Calculated properties

Within LAK ΔSCF on r2SCAN geometries, a metal with a share of the trapped electrons at an O vacancy (charge 0) in low-density a-InGaZnO4 model with ρ = 5.24 g·cm⁻³ (remark: not checked against measurements; a learned potential made the glass; some sites aren't minima in HSE06; some sites include a lasting rearrangement of the glass) is found to have a Ga 2p XPS binding-energy shift from the element's average in the defect-free film (mean over 24 Ga-occupied sites) of -0.34 eV, a lowest Ga 2p binding energy shift among 24 Ga sites with respect to the Ga average in the defect-free film of -0.69 eV, a ΔBE(Ga 2p) relative to the Ga mean in the defect-free film (max of 24 Ga sites) of 0.14 eV, a Ga 2p ΔBE spread (1σ over the 24 selected sites that are Ga) of 0.24 eV, a Zn 2p XPS binding-energy shift from the element's average in the defect-free film (mean over 15 Zn-occupied sites) of 0.11 eV and a lowest Zn 2p binding energy shift among 15 Zn sites with respect to the Zn average in the defect-free film of -0.55 eV.